Simulation summary

SbY (P6_3/mmc); HSE (remark: doubtful); DOS near EF (about ±0.2 eV) 0.232 states/eV per atom; average Fermi velocity 4.625 10⁵ m/s
CaLaNi2Si4 (Amm2); r²SCAN; DOS near EF (about ±0.2 eV) 0.395 states/eV per atom
FHOZn (Pnma), shear strain of +3% between the [100] and [010] directions; GGA-PBEsol (remark: without LO-TO splitting); highest-frequency Γ mode without LO–TO splitting 3418 1/cm
Ir3V2 (I4/mmm); GGA-PBEsol (remark: without LO-TO splitting); highest-frequency Γ mode without LO–TO splitting 265 1/cm